Simulation summary

Within HSE06 at r2SCAN's lattice, the Cl_C–P_Si center in 4H-SiC in P6₃mc (4H, q = 0, Cs symmetry) is found to have a ⟨d(P–C)⟩ over 3 C neighbors of the defect P of 1.809 Å.